Simulation summary

1. SnSiO4 (P21): r2SCAN0 computed band gap 6.09 eV
2. GaBN2 (P3m1): PBE0 computed band gap 5.50 eV